Computed values

[r2SCAN] a-InGaZnO (In:Ga:Zn = 1:3:6), O vacancy holding one H (charge 0; as H on metal; the missing O was bonded to 1 Ga and 3 Zn; nearest metals Zn at 1.8 Å, Zn at 2.0 Å, Ga at 2.2 Å, Zn at 2.5 Å and Zn at 3.2 Å) (remark: not checked against measurements; a learned potential made the glass; this form is never the stable one in HSE06): RMS field spread σB of the whole In, Ga and H EPR hyperfine pattern about its center of gravity = 89.9 mT, root-mean-square width of the entire electron spin resonance spectrum arising from indium, gallium and hydrogen hyperfine interactions (neglecting the nucleus that broadens it most) = 10.0 mT, spin delocalization (participation ratio, fraction of the ~150-atom cell) = 0.043
[r2SCAN] InGaZnO4 (amorphous, low density, 4.75 g/cm³), interstitial H (charge 0; as a hydroxyl; nearest metals Ga at 2.4 Å, Zn at 2.6 Å, In at 2.7 Å, Ga at 3.2 Å and Zn at 3.2 Å) (remark: not checked against measurements; a learned potential made the glass; it may ionize in a larger cell): RMS field spread σB of the whole In, Ga and H EPR hyperfine pattern about its center of gravity = 601.5 mT, root-mean-square width of the entire electron spin resonance spectrum arising from indium, gallium and hydrogen hyperfine interactions (neglecting the nucleus that broadens it most) = 36.0 mT, spin delocalization (participation ratio, fraction of the ~170-atom cell) = 0.025
[LAK on r2SCAN geometries] amorphous In-Ga-Zn oxide (In:Ga:Zn = 4:1:1), O vacancy holding one H (charge 0; with one electron trapped on metals) (remark: not checked against measurements; a learned potential made the glass; such forms are almost never the stable ones; most sites may ionize in a larger cell; some sites aren't minima in HSE06; some sites ionize in HSE06; some sites have a separate and much higher structure than the next lower charge's): average overall EPR linewidth (standard deviation) from In, Ga and H hyperfine interactions for 10 sites = 218.5 mT, narrowest overall EPR linewidth (standard deviation) from In, Ga and H hyperfine interactions across 10 sites = 81.6 mT, square root of the second central moment of the full In, Ga and H EPR hyperfine pattern, maximum over 10 sites = 502.7 mT, 1σ dispersion across 10 sites of the root-mean-square width of the complete electron paramagnetic resonance spectrum from In, Ga and H hyperfine couplings = 138.1 mT
[HSE06 on r2SCAN geometries] amorphous GaZnO_x (Ga/Zn = 1/1), O vacancy (charge +1) (remark: not checked against measurements; a learned potential made the glass; such forms are almost never the stable ones; some sites may ionize in a larger cell; some sites aren't minima in HSE06): average overall EPR linewidth (standard deviation) from In, Ga and H hyperfine interactions for 37 sites = 68.1 mT, narrowest overall EPR linewidth (standard deviation) from In, Ga and H hyperfine interactions across 37 sites = 2.1 mT, square root of the second central moment of the full In, Ga and H EPR hyperfine pattern, maximum over 37 sites = 173.3 mT, 1σ dispersion across 37 sites of the root-mean-square width of the complete electron paramagnetic resonance spectrum from In, Ga and H hyperfine couplings = 44.0 mT
[LAK on r2SCAN geometries] amorphous Ga-Zn oxide (Ga:Zn = 5:1), O vacancy with two H 2.3 and 2.4 Å away (charge +1; as H2; the missing O was bonded to 3 Ga; the metals nearest to the vacant site are Ga at 1.7 Å, Ga at 2.6 Å, Ga at 2.8 Å, Ga at 2.9 Å and Ga at 3.4 Å) (remark: not checked against measurements; a learned potential made the glass; this form is never the stable one in HSE06): RMS field spread σB of the whole In, Ga and H EPR hyperfine pattern about its center of gravity = 166.6 mT, root-mean-square width of the entire electron spin resonance spectrum arising from indium, gallium and hydrogen hyperfine interactions (neglecting the nucleus that broadens it most) = 4.2 mT, spin delocalization (participation ratio, fraction of the ~170-atom cell) = 0.019
[r2SCAN] amorphous InZnO_x (In/Zn = 1/3), O vacancy holding one H (charge 0; as H on metal; the missing O was bonded to 2 In and 2 Zn; nearest metals In at 2.0 Å, Zn at 2.1 Å, Zn at 2.3 Å, In at 2.6 Å and Zn at 2.7 Å) (remark: not checked against measurements; a learned potential made the glass; it may ionize in a larger cell; this form is never the stable one in HSE06): RMS field spread σB of the whole In, Ga and H EPR hyperfine pattern about its center of gravity = 106.2 mT, root-mean-square width of the entire electron spin resonance spectrum arising from indium, gallium and hydrogen hyperfine interactions (neglecting the nucleus that broadens it most) = 15.3 mT, spin delocalization (participation ratio, fraction of the ~150-atom cell) = 0.091
[r2SCAN] a-InGaZnO (In:Ga:Zn = 1:1:4), O vacancy holding one H (charge 0; as H on metal; the missing O was bonded to 1 Ga and 2 Zn; nearest metals Zn at 1.7 Å, Ga at 1.8 Å, Zn at 2.1 Å, Zn at 3.1 Å and Zn at 3.2 Å) (remark: not checked against measurements; a learned potential made the glass; it may ionize in a larger cell; this form is never the stable one in HSE06): RMS field spread σB of the whole In, Ga and H EPR hyperfine pattern about its center of gravity = 109.3 mT, root-mean-square width of the entire electron spin resonance spectrum arising from indium, gallium and hydrogen hyperfine interactions (neglecting the nucleus that broadens it most) = 17.2 mT, spin delocalization (participation ratio, fraction of the ~160-atom cell) = 0.036